Simulation summary

Compound  Case  Theory  Remark  ε(+1/0) − E<sub>VBM</sub>, 4H-SiC [eV]
O vacancy close to the interface of polar 4H-SiC surfaces with nitrided SiO<sub>2</sub>  5.4 Å into the amorphous SiO2 from interface 2, the C face, (000-1), of 4H-SiC against nitrided SiO2, at a site bonded to 2 Si  r²SCAN  one site in one model; a metastable level in HSE06; a lower state of another sort isn't counted; the same calculation in HSE06 missed its lab check  0.02